With r²SCAN, we obtain for Au1 C1 La2 Ni1 (space group P4/mmm, tetragonal) a color coordinate L* of 79, an a* value of -5, a b* of 7 and a CIELAB chroma C* of 8.

Calculations on NiGeSe (space group P21/c) with r²SCAN yield a stiffness coefficient c44 of 68.4 GPa, a stiffness coefficient c55 of 38.5 GPa, a stiffness coefficient c66 of 65.1 GPa, a stiffness coefficient c15 of 13.9 GPa, a stiffness coefficient c25 of 2.2 GPa and a stiffness coefficient c35 of -20.0 GPa.

With r²SCAN, we obtain for Co1 Sc1 Sn1 (space group P-62m, hexagonal) a mean atoms-in-molecules (AIM) basin volume for Sc of 11.2 Å³, a mean atoms-in-molecules (AIM) basin volume for Co of 18.1 Å³ and a mean atoms-in-molecules (AIM) basin volume for Sn of 23.1 Å³.

Calculations on Sb1 Sr2 (space group I4/mmm, tetragonal) with r²SCAN+rVV10 yield an interband contribution to ε2 at 0.5 eV of 2.5, an interband contribution to ε2 at 0.75 eV of 2.7, an interband contribution to ε2 at 1 eV of 3.0, an interband contribution to ε2 at 1.25 eV of 3.5, an interband contribution to ε2 at 1.5 eV of 4.3 and an interband contribution to ε2 at 2 eV of 3.0.

With r²SCAN, we obtain for NiPd2Cu2 (space group C2/m) a bare plasma frequency ωpl of 4.94 eV, an RMS Fermi velocity of 4.63 ×10⁵ m/s, a product of resistivity and mean free path of 11.8 ×10⁻¹⁶ Ω m², a minimum plasma frequency of 4.67 eV, an ωp,max of 5.19 eV and a ρ0λ along the best axis of 10.7 ×10⁻¹⁶ Ω m².

Calculations on Cl8 Fr1 Pd2 (space group P2/m, monoclinic) with r²SCAN+rVV10 yield a reflectivity at 450 nm of 29 %, a reflectivity at 550 nm of 35 %, a reflectivity at 633 nm of 33 % and a reflectivity at 650 nm of 33 %.

Calculations on Sn-119 Moessbauer spectrometry of Ba1 S4 Si1 Sn1 (space group P2_1/m, monoclinic) with r²SCAN+rVV10 yield a Sn isomer shift relative to CaSnO3 or SnO2 of 3.74 mm/s, a ΔEQ(Sn) of -1.07 mm/s, a principal EFG component Vzz at the Sn site of 11.6 ×10²¹ V/m² and an EFG asymmetry parameter η at the Sn site of 0.82.

Calculations on Ga1 Ta1 Zn1 (space group Amm2, orthorhombic) with r²SCAN yield a bare plasma frequency ωpl of 2.94 eV, an RMS Fermi velocity of 5.02 ×10⁵ m/s, a product of resistivity and mean free path of 30.0 ×10⁻¹⁶ Ω m², a minimum plasma frequency of 2.67 eV, an ωp,max of 3.38 eV and a ρ0λ along the best axis of 24.4 ×10⁻¹⁶ Ω m².

Calculations on C8H8INO (space group P2_1/c, monoclinic) with r²SCAN+rVV10 yield a formation enthalpy of -0.14 eV atom⁻¹.

Calculations on At1 Cl2 Gd1 (space group C2/m, monoclinic) with r²SCAN+rVV10 yield a ΔE_hull of 49 meV per atom, a density of 5.05 g cm⁻³ and a formation energy with SOC of -2.133 eV atom⁻¹.

With r²SCAN+rVV10, we obtain for Cl1 Ga2 I1 Te2 (space group Cm, monoclinic) a principal EFG component Vzz at the I site of 66.2 ×10²¹ V/m², an EFG asymmetry parameter η at the I site of 0.11, an abs(CQ) for I of 1101 MHz, a max. NQR freq. (I) of 329 MHz, a principal EFG component Vzz at the Cl site of 18.9 ×10²¹ V/m² and an EFG asymmetry parameter η at the Cl site of 0.00.

Calculations on Co6 Y1 Zn6 (space group Immm, orthorhombic) with r²SCAN yield an Y-4d N(EF) per eV per Y atom of 0.54, a Co-3d N(EF) per eV per Co atom of 0.28 and a Zn-3d N(EF) per eV per Zn atom of 0.007.